Task: estimate the ωB97M-V/SMD//B3LYP-D4 result for aqueous silicon–silicon bond oxidation in the SiH(SiH3)(OH)–SiH3 cluster model of Si with peracetic acid as the oxidizer (stepwise oxidation mechanism, 3 additional explicit waters, etchant concentration 1 mol/L) (remark: this method missed its lab check).
Answer: ΔGRC relative to isolated reactants (T = 25 °C) 18.2 kJ/mol, Gibbs energy of the addition intermediate at 25 °C measured from the isolated reactants 71.0 kJ/mol, Gibbs free energy change from the free reactants to the second transition state (Si–O bond forms as the Si–Si and O–O bonds break) at 25 °C 84.4 kJ/mol and Gibbs free energy of the product complex relative to the separated reactants at 25 °C -514.0 kJ/mol

Task: estimate the harmonic transition-state theory on rev-vdW-DF2 result for BH3* dissociation to BH2* + H* on F/Ru(0001) with 11.8 F atoms/nm² (supercell area of 1.02 nm²) (remark: this method missed its lab check on clean surfaces' barriers; the barrier may be too high, as the path starts above the reactants' lowest state).
Answer: log10(k1/s⁻¹), forward step, T = 200 °C 2.1, log10(k1/s⁻¹), forward step, T = 300 °C 4.1, log10(k1/s⁻¹), forward step, T = 400 °C 5.6 and log10(k_rev/s⁻¹) at 300 °C, per site at unit coverages 7.5

Q: What does LAK on r2SCAN geometries give for an O atom (bonded to 1 In, 1 Ga and 2 Zn; 3.68 Å from the defect) at interstitial H (charge +1; as a hydroxyl; nearest metals Zn at 2.5 Å, In at 2.6 Å, Ga at 2.9 Å, Zn at 2.9 Å and Zn at 3.1 Å) in amorphous InGaZnO4 generated with a cooling rate of 3 K/ps (remark: such values missed their lab check; a learned potential made the glass; includes a lasting rearrangement of the glass)?
A: The ¹⁷O quadrupole coupling C_Q (eQV_zz/h) is -1.66 MHz.

Q: What does transition-state theory on rev-vdW-DF2//r2SCAN+rVV10 give for the reaction Cl* + PH3 → PH2* + HCl on dimerized Si(100)-(2×1) surface saturated with one Cl atom per dimer atom (lateral cell area 1.18 nm², under 10 Pa of gas) (remark: this method missed its lab check on sticking probabilities)?
A: The Arrhenius parameter Ea for the rate constant from the adsorbed state at 250 °C is 0.84 eV, the log10[k(250 °C)/s⁻¹] for the adsorbed precursor state reacting is 1.9, the decadic logarithm of the reverse reaction rate constant, k in s⁻¹, at 250 °C is 12.3 and the decadic logarithm of the reaction probability per incident molecule at 250 °C is -11.2.

Task: estimate the LDA result for antipolar orthorhombic HfO2 (space group Pbca) in which lanthanum and cerium substitute for 6.25% and 3.12% of the cations, respectively, and 1.56% of the oxygen sites are left empty to compensate (unstressed, disorder represented by a single Hf29La2CeO63 quasirandom cell) (remark: not checked against measurements).
Answer: calculated electronic band gap (counting any defect levels) 2.20 eV

Q: What does r2SCAN give for a Zn atom (neighbours O at 1.82 and 1.92 Å; H at 1.58 Å; nearest metal Zn at 2.78 Å; 1.58 Å from the defect) at interstitial H (charge -1; as H on metal; nearest metals Zn at 1.6 Å, Zn at 1.7 Å, Zn at 2.4 Å, Zn at 2.8 Å and Ga at 3.5 Å) in a-Ga-Zn-O (cation ratio Ga:Zn = 2:1) (remark: such values missed their lab check; a learned potential made the glass; usually not the lowest form at this charge; includes a lasting rearrangement of the glass)?
A: The QCC C_Q for Zn-67 is 56.6 MHz and the electric field gradient asymmetry parameter is 0.42.

Task: estimate the TASK result for an O vacancy near the interface of amorphous SiO2 on monolayer MoS2 (2.7 Å into the amorphous SiO2 from interface 1, at a site bonded to 2 Si) (remark: one site in one model; one charge is only metastable; the same calculation in HSE06 missed its lab check).
Answer: thermodynamic charge transition level ε(+1/0) relative to the valence band maximum of monolayer MoS2 -0.47 eV

Q: What does LAK on r2SCAN geometries give for an H that isn't a hydroxyl's at interstitial H (charge 0; with a neutral H atom or a hole on O) in amorphous multicomponent oxide with In, Ga and Zn cations in a mole ratio of 3:1:2 (remark: a learned potential made the glass; such forms are almost never the stable ones; most sites ionize in HSE06)?
A: The average isotropic ¹H hyperfine coupling constant over 9 sites is 777 MHz, the lowest ¹H Fermi contact hyperfine coupling among 9 sites is 312 MHz, the highest ¹H isotropic hyperfine coupling A_iso among 9 sites is 1298 MHz, the 1σ width of the distribution of ¹H isotropic hyperfine couplings over 9 sites is 319 MHz, the isotropic ¹H hyperfine coupling (mean over the 3 sites where it's bonded to 1 In and 1 Zn) is 661 MHz and the isotropic ¹H hyperfine coupling (mean over the 3 sites where it's bonded to 2 Zn) is 655 MHz.

Task: estimate the HSE06 on r2SCAN geometries result for an O atom (bonded to 1 Ga and 2 Zn; 3.12 Å from the defect) at an O vacancy holding two H (charge +2; as one H on metal and a hydroxyl; the missing O was bonded to 4 Zn; nearest metals Zn at 2.1 Å, Zn at 2.2 Å, Zn at 2.3 Å, Zn at 2.8 Å and Zn at 3.7 Å) in amorphous Ga-Zn oxide (Ga:Zn = 1:5) (remark: such values missed their lab check; a learned potential made the glass).
Answer: ¹⁷O quadrupole coupling C_Q (eQV_zz/h) 4.17 MHz

Task: estimate the PBEsol ΔSCF on HSE06 geometries result for an N atom (bonded to 1 H at 1.02 Å and 2 Si at 1.77 to 1.80 Å; 1.8 Å into the amorphous Si3N4 from the interface at the N face (000-1) of GaN) in a stack of GaN capped with Si3N4 on its polar surfaces (remark: atoms' shifts narrowly missed their lab check; one small model of the interface; includes this model's interface dipole).
Answer: ΔEB(N 1s) referenced to the average line position inside the GaN 0.65 eV, initial-state (IS) term of the N 1s core-level shift (CLS) with the mean line inside the GaN set to zero -0.24 eV and total minus initial-state N 1s core-level shift (both relative to the mean line inside the GaN) 0.89 eV

Q: What does PBEsol give for a Sb_Ti center in C54 titanium disilicide (remark: not checked against measurements)?
A: The lowest eigenvalue of the elastic dipole tensor (positive for lattice expansion) is 6.4 eV, the middle principal value of the elastic dipole tensor Pij (positive = expands the crystal) is 9.3 eV and the maximum eigenvalue of the elastic dipole tensor Pij (positive = expansive) is 20.6 eV.

Task: estimate the r2SCAN result for a single water molecule incorporated molecularly or as two hydroxyl groups in amorphous indium gallium zinc oxide (In:Ga:Zn = 1:1:4) (at a site beside a void where it rests at charge 0 as two hydroxyls, with O bonded to Zn at 1.97 Å, Zn at 1.98 Å, Zn at 2.00 Å, and O bonded to Zn at 1.88 Å, Zn at 2.10 Å, Ga at 2.14 Å) (remark: a learned potential made the glass; not checked against measurements, and a related check on crystals missed; one site in one model; includes a lasting rearrangement of the glass).
Answer: energy of two hydroxyls relative to the intact molecule -0.23 eV

Task: estimate the LAK ΔSCF on r2SCAN geometries result for an O atom (neighbours Ga at 1.87 Å (which has 4 O), Zn at 1.91 Å (5 O), In at 2.13 Å (4 O), Zn at 2.16 Å (3 O); 2.5 Å from the defect) at interstitial H (charge -1; as H on metal; nearest metals Zn at 1.7 Å, Zn at 1.9 Å, In at 2.2 Å, Zn at 2.7 Å and Ga at 3.5 Å) in amorphous In-Ga-Zn oxide (In:Ga:Zn = 1:1:2) (remark: not checked against measurements; a learned potential made the glass; usually not the lowest form at this charge; without the cell's charged background, about 0.2 eV higher per unit of positive charge).
Answer: core-electron binding energy shift ΔCEBE of O 1s from the O mean in the defect-free film 0.20 eV

Task: estimate the ωB97M-V/SMD//B3LYP-D4 result for the second transition state in the aqueous cleavage of the Si-O bond of Si(OH)-O at a bridgehead of the cage Si(OSiH2O)3SiH (a cluster model of SiO2) by acid hydrolysis with H3O⁺ (3 further explicit waters, etchant at 1 mol/L, associative path; at this point: H transfer).
Answer: bond order (Wiberg) of the Si–O linkage to the departing fragment 0.43, intrinsic atomic orbital (IAO) charge on the Si center 1.89 e and net atomic charge of the leaving O from IAO population analysis -0.89 e

Task: estimate the HSE06 (relaxed in HSE06) result for F_O in amorphous In-Ga oxide (In:Ga = 1:1) (at an O site originally bonded to Ga at 1.82 Å, In at 2.03 Å, Ga at 2.11 Å, Fermi level at the conduction band minimum, against ½F2 and ½O2) (remark: a learned potential made the glass; not checked against measurements; one site in one model).
Answer: E_form, charge state +1 -0.84 eV

Task: estimate the HSE06-D3(BJ)//r2SCAN+rVV10 result for the reaction Mo(CO)6 → Mo(CO)5* + CO at a full inhibitor layer of ethanol (bound by EtOH + OH* → C2H5O* + H2O; 5.4 per nm²), less one molecule per cell, on amorphous Al2O3 with 7.2 OH per 100 Å² of surface (surface cell area 1.11 nm²) (remark: not checked against measurements; one patch of a glass that a learned potential made; the slab has a lower form).
Answer: adsorbed-product state energy with respect to the isolated reactants 2.05 eV